We ran PBEsol on a (010)-oriented surface of Sr2AgGa (Amm2) (t_film = 4.5 Å) and found that its theoretical bandgap is 0.00 eV.